Within RPBE, the V_S-C_S associate in 2H-MoS₂ (2H structure, cell fixed at measured values, net charge -2, local symmetry C_3v) is found to have a mean distance from C to 3 Mo neighbours (for the defect's C) of 1.975 Å.